DFT results

At the DFT-PBEsol level, SrHfZn2Cd2Sb4 [P2/m] (remark: doubtful: the cell and its end members may not have kept one structure) shows an energy of mixing from SrHfZn4Sb4 and SrHfCd4Sb4 in the P2/m structure of 4.517 meV/atom.